DFT results

La4As2TeS (space group Imma)
functional: PET-OMAD-S (machine-learned potential)
remark: without LO-TO splitting
top optical phonon: 203 cm-1

La2Pd6In (space group P-3m1)
functional: PET-MAD-S 1.6 (machine-learned potential)
lowest optical phonon at the zone centre (negative if imaginary): 68.74 cm⁻¹

La2Ir3AgSb4 (space group C222), Ga_Sb defect (site 3 of 3), site fraction 1/12
functional: GGA-PBEsol
density of states within about 0.4 eV of the Fermi level: 0.505 states/eV per atom

ScBiSe (space group P4/nmm)
functional: r²SCAN
energy of formation: -1.18 eV/atom